A two-dimensional structure of CrSnTe$_{3}$ was studied in PBEsol, where its net magnetic moment equals 0.60 μB per atom.
tetragonal La$_{2}$NiO$_{6}$Si (space group P4/mmm, tetragonal) was studied in PBEsol (remark: not the ground state), where its net magnetic moment equals 0.05 μB per atom.
orthorhombic Fe$_{3}$Ge$_{8}$Mn (space group C222, orthorhombic) (-1% axial strain in the [010] direction) was studied in LDA, where its net magnetic moment equals 0.32 μB per atom.
orthorhombic HgLuV (space group Fmm2, orthorhombic) was studied in vdW-DF-cx, where its net magnetic moment equals 0.00 μB per atom.
As measured, MnNi2Sb (Fm-3m) has a saturation moment per atom of 0.88 μB (L21, spontaneous magnetisation at 4.2 or 5 K). Within PBE, Heusler MnNi$_{2}$Sb is found to have a net magnetic moment of 0.99 μB per atom.
rhombohedral CoRh (space group R-3m, rhombohedral) was studied in vdW-DF-cx, where its net magnetic moment equals 0.00 μB per atom.
monoclinic Cr$_{2}$InO$_{8}$V (space group C2/m, monoclinic) was studied in r2SCAN, where its net magnetic moment equals 0.17 μB per atom.
rhombohedral Co$_{4}$Fe$_{2}$GeIn (space group R-3m, rhombohedral) was studied in PBE, where its net magnetic moment equals 1.37 μB per atom.
Within LDA, cubic GeO$_{6}$OsSr$_{2}$ (space group Fm-3m, cubic) is found to have a net magnetic moment of 0.00 μB per atom.
Within r2SCAN, Mn2PtPdNi4 (space group Pmmm) is found to have a net magnetic moment of 1.35 μB per atom.
Ta2Fe3Pd (space group P63/mmc) was studied in PBE, where its net magnetic moment equals 0.00 μB per atom.
rhombohedral Cr$_{2}$OSe (space group R-3m, rhombohedral) (lattice parameters set to Mn$_{2}$OSe values) was studied in PBEsol, where its net magnetic moment equals 1.85 μB per atom.